Calculated properties

We ran HSE06+D3 on a nanosheet of BrPoRh (space group C2/m, No. 12) (number of layers: 2) and found that its cleavage energy is 0.29 J/m².
We ran SevenNet-0+D3(BJ) (machine-learned potential) on a nanosheet of INbO2 (space group Pnma, No. 62) (number of layers: 2) and found that its cleavage energy is 0.26 J/m².
When a nanosheet of Te2Zr (space group R-3m, No. 166) (number of layers: 4) is calculated with r2SCAN+D3(BJ), the cleavage energy is 0.34 J/m².
When a sheet of LaHCl2 (space group R3m) (2 layers) is calculated with r2SCAN+D3(BJ)-ATM+SOC, the cleavage energy is 0.18 J/m².
When a nanosheet of MoNbS4 (space group Cm, No. 8) (number of layers: 2) is calculated with LDA, the cleavage energy is 0.35 J/m².
We ran r2SCAN+D3(BJ) on a nanosheet of Hf2Se10Sn2Ta (space group C2/m, No. 12) (1 monolayer) and found that its cleavage energy is 0.33 J/m².
When a nanosheet of Cl6HgIr (space group C2, No. 5) (number of layers: 2) is calculated with vdW-DF-cx (remark: doubtful), the cleavage energy is 0.33 J/m².
We ran HSE06+D3 on a nanosheet of Se5Sn (space group C2/m, No. 12) (number of layers: 4) and found that its cleavage energy is 0.24 J/m².
When a nanosheet of ordered Sn0.6Ge0.4Se2 (space group C2/m, No. 12) (number of layers: 2) is calculated with r2SCAN+D3(BJ), the cleavage energy is 0.32 J/m².
We ran r2SCAN+D3(BJ) on a nanosheet of BaBi2O4 (space group C2/m, No. 12) (number of layers: 2) and found that its cleavage energy is 0.39 J/m².
We ran CHGNet 0.3.0+D3(BJ) (machine-learned potential) on a nanosheet of O2Sn (space group P-3m1, No. 164) (number of layers: 3) and found that its cleavage energy is 0.39 J/m².
When a nanosheet of Mo2NbS10Ta2 (space group Cm, No. 8) (1 monolayer) is calculated with r2SCAN+D3(BJ), the cleavage energy is 0.47 J/m².